First-principles data

Crystal  System  Theory  Remark  Mean d(C-Ru) of the bonds to the surface [Å]  Mean d(N-Ru) of the bonds to the surface [Å]  Mean d(Si-Ru) of the bonds to the surface [Å]  Average total Bader charge of the largest chemisorbed fragment of a molecule [e]  Change in surface dipole moment per simulation cell from the uninhibited surface (positive when its positive end faces outward) [e Å]
bare Ru(0001)  full inhibitor layer of (dimethylamino)dimethyl(octyl)silane (bound by SiMe2(nOct)(NMe2) → SiC12H28N* + ½ H2), 1.57 nm² cell, 1.9 molecules per nm²  r2SCAN+rVV10  a molecule has in effect broken  2.22  2.31  2.39  -0.38  1.71